Calculated properties

We ran PBE0-D3(BJ)//ωB97X-D3(BJ) on gaseous Te(OH)⁺ (triplet, cation of: hydroxotellurium) (remark: the singlet is spin-contaminated, so the true gap is probably about twice this) and found that its singlet–triplet splitting ΔE_ST (singlet minus triplet, no ZPE) is 0.30 eV.